Computed values

Calculations on CdHg5S6 [Pm] (-1.5% biaxial strain in the (001) plane) with PBE yield an energy relative to the unstrained cell of 3.318 meV/atom and a mean in-plane stress, positive in tension of -1.329 GPa.

With SevenNet-l3i5 (machine-learned potential), we obtain for Zr2CN [P4/mmm] (+2.4% biaxial strain in the (001) plane, other dimensions held) an energy relative to the unstrained cell of 23.66 meV/atom and a mean in-plane stress, positive in tension of 11.57 GPa.

With MACE-MPA-0 (machine-learned potential), we obtain for AuCuPd [P2/m] (+2.4% shear strain between [100] and [010]) an energy relative to the unstrained cell of 1.601 meV/atom and a shear stress of 1.390 GPa.

Calculations on HfTiO$_4$ (hafnium titanate) [#5] ((001)-plane biaxial strain: -2%) with PBEsol yield an energy relative to the unstrained cell of 7.170 meV/atom and a mean in-plane stress, positive in tension of -4.626 GPa.

Calculations on Cu$_4$ICl$_3$ [#215] ((111)-plane biaxial strain: -3%) with MACE-MPA-0 (machine-learned potential) yield an energy relative to the unstrained cell of 7.370 meV/atom and a mean in-plane stress, positive in tension of -1.746 GPa.

Calculations on SiC (silicon carbide) [#194] (ε_[11$\bar{2}$0] = +2%, uniaxial) with non-SCC DFTB (tight binding) yield an energy relative to the unstrained cell of 5.703 meV/atom and a uniaxial stress, positive in tension of 7.911 GPa.

With PBE, we obtain for cotunnite HfO2 [Pnma] (-2.25% biaxial strain in the (100) plane) an energy relative to the unstrained cell of 13.17 meV/atom and a mean in-plane stress, positive in tension of -9.860 GPa.

Calculations on SrCa$_3$Zn$_2$N$_4$ [#38] (under biaxial strain of +1.5% in the (001) plane, other dimensions fixed) with SevenNet-0 (machine-learned potential) yield an energy relative to the unstrained cell of 3.236 meV/atom and a mean in-plane stress, positive in tension of 1.945 GPa.

Calculations on CdZn3O4 [Amm2] (+3% biaxial strain in the (001) plane) with PBE yield an energy relative to the unstrained cell of 5.498 meV/atom and a mean in-plane stress, positive in tension of 2.175 GPa.

With SevenNet-l3i5 (machine-learned potential), we obtain for A15 Nb$_3$Sb (under biaxial strain of +1.6% in the (001) plane, other dimensions fixed) an energy relative to the unstrained cell of 11.43 meV/atom and a mean in-plane stress, positive in tension of 5.851 GPa.

Calculations on Ag3BO3 [R32] (+2.4% uniaxial strain along [0001], other dimensions held) with LDA yield an energy relative to the unstrained cell of 2.112 meV/atom and a uniaxial stress, positive in tension of 2.165 GPa.

With PET-OMat-S (machine-learned potential), we obtain for Mg$_2$Zn$_3$S$_4$Se [#160] (ε_[11$\bar{2}$0] = +3%, uniaxial) an energy relative to the unstrained cell of 4.028 meV/atom and a uniaxial stress, positive in tension of 1.919 GPa.

Calculations on rock-salt PbTe [Fm-3m] (+2% biaxial strain in the (001) plane, other dimensions held) with PBEsol yield an energy relative to the unstrained cell of 9.987 meV/atom and a mean in-plane stress, positive in tension of 2.269 GPa.

Calculations on monoclinic Nb6C5 [C2/m] (+3% biaxial strain in the (010) plane) with PET-OMat-S (machine-learned potential) yield an energy relative to the unstrained cell of 30.21 meV/atom and a mean in-plane stress, positive in tension of 12.37 GPa.

Calculations on W2Mo [Fmmm] (-1.5% uniaxial strain along [100]) with PET-OMat-S (machine-learned potential) yield an energy relative to the unstrained cell of 4.402 meV/atom and a uniaxial stress, positive in tension of -5.871 GPa.

With PET-MAD-S 1.6 (machine-learned potential), we obtain for eta-AuSn$_4$ [#68] ((010)-plane biaxial strain: -0.75%) an energy relative to the unstrained cell of 0.798 meV/atom and a mean in-plane stress, positive in tension of -0.664 GPa.

Calculations on ScSi$_2$TaO$_8$ [#119] (ε_[001] = -2%, uniaxial) with MACE-MPA-0+D3(BJ) (machine-learned potential) yield an energy relative to the unstrained cell of 5.300 meV/atom and a uniaxial stress, positive in tension of -8.082 GPa.

Calculations on Ti6AlSiC4 [P-6m2] (-1.5% biaxial strain in the (0001) plane) with MACE-MPA-0 (machine-learned potential) yield an energy relative to the unstrained cell of 7.972 meV/atom and a mean in-plane stress, positive in tension of -7.075 GPa.

With PBE+SOC, we obtain for a 2D sheet of Tl$_2$O (thallium(I) oxide) (-3% equibiaxial in-plane strain) an energy relative to the unstrained cell of 9.249 meV/atom and a mean in-plane stress, positive in tension of -1.402 N/m.

With GFN1-xTB (tight binding), we obtain for w-boron arsenide ((0001)-plane biaxial strain: -1.2%) an energy relative to the unstrained cell of 5.064 meV/atom and a mean in-plane stress, positive in tension of -5.317 GPa.

Calculations on antiperovskite Y$_3$InC ((110)-plane biaxial strain: +2.4%) with optB88-vdW yield an energy relative to the unstrained cell of 14.70 meV/atom and a mean in-plane stress, positive in tension of 4.058 GPa.

Calculations on MoSeTe [#186] ((0001)-plane biaxial strain: -1.6%) with LDA yield an energy relative to the unstrained cell of 7.280 meV/atom and a mean in-plane stress, positive in tension of -3.349 GPa.

With LDA, we obtain for Pb$_2$Sn$_4$S$_3$Se$_3$ [#6] (under uniaxial strain of -1.5% in the [001] direction, other dimensions fixed) an energy relative to the unstrained cell of 1.449 meV/atom and a uniaxial stress, positive in tension of -1.317 GPa.

With rigid-ion Morse (force field), we obtain for GeSiO4 [Cmmm] (-1.2% uniaxial strain along [001]) an energy relative to the unstrained cell of 1.758 meV/atom and a uniaxial stress, positive in tension of -5.308 GPa.

Calculations on Al4N3F3 [C2] (-2% biaxial strain in the (001) plane) with PBE (remark: doubtful) yield an energy relative to the unstrained cell of 10.72 meV/atom.

Calculations on low cristobalite (silica) ((100)-plane biaxial strain: -1%) with Tersoff (force field) yield an energy relative to the unstrained cell of 0.934 meV/atom and a mean in-plane stress, positive in tension of -1.002 GPa.

With GFN1-xTB (tight binding), we obtain for CoNiSi4 [R-3m] (+3% uniaxial strain along [0001]) an energy relative to the unstrained cell of 4.064 meV/atom and a uniaxial stress, positive in tension of 2.818 GPa.

With PET-OMat-S (machine-learned potential), we obtain for MgTiGeO$_5$ [#38] ((100)-plane biaxial strain: +4.5%) an energy relative to the unstrained cell of 42.39 meV/atom and a mean in-plane stress, positive in tension of 12.23 GPa.

With PBEsol, we obtain for GeSi$_5$ [#119] (under biaxial strain of -1.5% in the (110) plane, other dimensions fixed) an energy relative to the unstrained cell of 6.300 meV/atom and a mean in-plane stress, positive in tension of -3.356 GPa.

With LDA, we obtain for a sheet of Sb2Te3 (+3% biaxial strain in its plane) an energy relative to the unstrained cell of 13.96 meV/atom and a mean in-plane stress, positive in tension of 2.267 N/m.

With PET-MAD-S 1.6+D3(BJ) (machine-learned potential), we obtain for Mo2S3Se [P3m1] (+3.6% uniaxial strain along [11-20]) an energy relative to the unstrained cell of 13.56 meV/atom and a uniaxial stress, positive in tension of 6.482 GPa.

With PBEsol, we obtain for In$_2$GaAlSb$_4$ [#115] (under uniaxial strain of +3% in the [001] direction, other dimensions fixed) an energy relative to the unstrained cell of 5.604 meV/atom and a uniaxial stress, positive in tension of 1.934 GPa.